Computed values

## LaNiSb (P63/mmc)
LDA results
electronic density of states near the Fermi level (within about 0.2 eV): 0.506 states/eV per atom